zinc-blende InAs, P_As center, growth conditions most conducive to defect formation by r2SCAN+rVV10 with HSE06 band edges → formation energy with Fermi level in mid gap 0.04 eV